Simulation summary

ordered In0.5Ga0.5Se [#23], +0.5% uniaxial strain along [010] | PBEsol | volume 24.5 Å³ per atom